At the DFT (PBEsol) level, tetragonal Au4Cr in I4/m (spin-paired calculation) (remark: doubtful) shows a density of electronic states g(E) within roughly 0.4 eV on either side of the Fermi level of 1.492 states/eV per atom.